First-principles data

At the transition-state theory on optB88-vdW//r2SCAN+rVV10 level, the reaction Mo(CO)6 → Mo(CO)5* + CO* at a full inhibitor layer of acetylacetone (enol) (bound by Hacac → C5H7O2* + ½ H2; 2.7 per nm²) on bare W(110) (1.48 nm² cell, gas at 10 Pa) (remark: not checked against measurements; from a constrained structure, not a true saddle; other bonds change too; the inhibitors move aside, over an unknown barrier; the top may be a constrained point on the way into the layer; with estimated vibrations) shows an Arrhenius activation energy of the reaction from the adsorbed state at 250 °C of 2.40 eV, a common logarithm of the forward reaction rate coefficient (per second, from the adsorbed state) at 250 °C of -12.7, a log10 k_r (reverse reaction, k_r in s⁻¹) at 250 °C of -1.2 and a lg(r_f / s⁻¹) per site, reverse reaction excluded, T = 250 °C of -21.3.
At the transition-state theory on rev-vdW-DF2//r2SCAN+rVV10 level, the reaction aniline → NHPh* + H* (by N-H scission) on a-HfO₂ with 6.7 F/nm² (1.19 nm² surface unit cell, gas-phase pressure of 10 Pa) (remark: this method missed its lab check on sticking probabilities; includes a rearrangement of the surface; one patch of a glass that a learned potential made; the slab has a lower form; with estimated vibrations) shows an Arrhenius activation energy of the reaction from the adsorbed state at 250 °C of 1.21 eV, a common logarithm of the forward reaction rate coefficient (per second, from the adsorbed state) at 250 °C of 0.9 and a lg(r_f / s⁻¹) per site, reverse reaction excluded, T = 250 °C of -0.5.
At the transition-state theory on rev-vdW-DF2//r2SCAN+rVV10 level, the reaction Ru(tmm)(CO)3 → C7H5O3Ru* + H* (by C-H scission; Ru(tmm)(CO)3 = tricarbonyl(trimethylenemethane)ruthenium) at a full inhibitor layer of ethanol (bound by EtOH → C2H5O* + ½ H2; 5.4 per nm²) on bare Co(0001) (1.47 nm² cell, gas at 10 Pa) (remark: not checked against measurements; an unconfirmed saddle; the inhibitors move aside, over an unknown barrier; with estimated vibrations) shows an Arrhenius activation energy of the reaction from the adsorbed state at 250 °C of 1.37 eV, a common logarithm of the forward reaction rate coefficient (per second, from the adsorbed state) at 250 °C of -1.0, a log10 k_r (reverse reaction, k_r in s⁻¹) at 250 °C of 11.3 and a log10 of the reaction probability at 250 °C of -16.8.
At the transition-state theory on r2SCAN+rVV10 level, the reaction [C5HF6O2]* + Mo(CO)6 → [C5HF6O2]Mo(CO)5* + CO at a full inhibitor layer of hexafluoroacetylacetone (enol) (bound by Hhfac + NH2* → C5HO2F6* + NH3; 1.7 per nm²) on amorphous Si₃N₄ film surface with NH₂ and NH site densities of 4.3 and 4.3 nm⁻², respectively (1.16 nm² surface unit cell, gas-phase pressure of 10 Pa) (remark: not checked against measurements; its edge-sharing tetrahedra may be unusually reactive; one patch of a glass that a learned potential made; the slab has a lower form; with estimated vibrations) shows an Arrhenius activation energy of the reaction from the adsorbed state at 250 °C of 1.62 eV, a log10 of the prefactor of the reaction from the adsorbed state in s⁻¹ at 250 °C of 12.2, a common logarithm of the forward reaction rate coefficient (per second, from the adsorbed state) at 250 °C of -3.4, a log10 k_r (reverse reaction, k_r in s⁻¹) at 250 °C of 7.5 and a log10 of the reaction probability at 250 °C of -15.8.